First-principles data

| crystal | case | method | remark | +2/+1 CTL referenced to the 4H-SiC VBM [eV] | EC − E(+2/+1) for 4H-SiC [eV] | (+2/+1) charge transition level above the a-SiO2 VBM [eV] | depth of the (+2/+1) defect level below the conduction band edge of amorphous SiO2 [eV] | +1/0 CTL referenced to the 4H-SiC VBM [eV] | EC − E(+1/0) for 4H-SiC [eV] |
|---|---|---|---|---|---|---|---|---|---|
| C at an interstitial site near the interface between (11-20)-oriented 4H-SiC and its SiO2 overlayer | 0.7 Å into amorphous SiO2 from interface 2, bonded to 1 C + 1 O at charge +2 and to 1 O + 2 Si at charge -2 | HSE | one site in one model; a metastable level; includes a wider rearrangement of the stack; this method missed its lab check | 1.72 | 1.41 | 3.84 | 3.63 | 0.34 | 2.80 |